Computed values

Q: What does LAK with a full core hole on r²SCAN geometries give for an O atom (neighbours Ga at 1.89 Å (which has 4 O), Ga at 1.91 Å (4 O), Ga at 1.98 Å (4 O); 1.68 Å from the defect) at an O vacancy (charge +2; the missing O was bonded to 1 In and 2 Ga; nearest metals Ga at 1.6 Å, Ga at 2.1 Å, In at 2.3 Å, In at 3.3 Å and Zn at 3.6 Å) in non-crystalline InGaZnO4 formed by cooling at 270 kelvin per picosecond (broadened by 1 eV, energy scale aligned to the experimental peak of ZnO) (remark: not checked against measurements; a learned potential made the glass; includes a lasting rearrangement of the glass)?
A: The peak cross-section of the O K-edge absorption (1st of 2 peaks) is 1.25 Mb and the peak cross-section of the O K-edge absorption (2nd of 2 peaks) is 0.46 Mb.